tin zinc oxide SnZnO₂ (P1̄), (0 0 1) face, film thickness 4.4 Å by r2SCAN => ionization potential 5.52 eV
calcium yttrium copper telluride CaYCuTe₃ (P2₁/m), (0 1 0) face, film thickness 8.4 Å by r2SCAN => ionization potential 4.95 eV
strontium metatantalate, thin film exposing the (010) face, approximately 8 Å thick, indexed in the ordered unit cell, with Sb on the outermost Ta sites by r2SCAN => ionization potential 6.85 eV
ScSbSe₃ (R3m), 2D slab, 1 layer thick by r2SCAN+D3(BJ) (remark: doubtful) => ionization potential 6.52 eV
MoGeSi(1 0 0) surface (P4/nmm), film thickness 3.4 Å by r2SCAN+SOC => ionization potential 4.15 eV
ZrSSe, 2D slab by HSE03 (remark: doubtful) => ionization potential 6.13 eV
ZnHgSSe(0 1 0) surface (Pm), film thickness 10.1 Å by HSE06 => ionization potential 6.20 eV
Na2PdCl6 (R-3), sheet, 3 layers by r2SCAN+D3(BJ) => ionization potential 8.09 eV